Computed values

Crystal & Space group & System & Theory & Result \\
\hline
Sc2CuSi2 & P4/mbm & - & DFT-HSE06 & density of electronic states g(E) within roughly 0.2 eV on either side of the Fermi level 0.391 states/eV per atom \\
PbO2 & C2/m & +3% uniaxial strain along [010], other dimensions held & rev-vdW-DF2 & density of electronic states g(E) within roughly 0.2 eV on either side of the Fermi level 0.181 states/eV per atom \\
cubic Ti3Ru & #225 & - & DFT-r2SCAN & density of electronic states g(E) within roughly 0.2 eV on either side of the Fermi level 0.689 states/eV per atom; mean magnitude of the group velocity on the Fermi surface 4.242 10⁵ m/s; spin polarization near the Fermi level 0.66 %; highest spin magnetic moment among all atomic sites 1.369 μB; isotropically averaged Drude plasma energy 5.103 eV; direction-averaged ρλ 10.22 10⁻¹⁶ Ω m² \\
tetragonal Ta2Pb & #139 & -2.4% (110) biaxial strain & PBEsol+SOC & density of electronic states g(E) within roughly 0.2 eV on either side of the Fermi level 0.414 states/eV per atom; mean magnitude of the group velocity on the Fermi surface 4.534 10⁵ m/s \\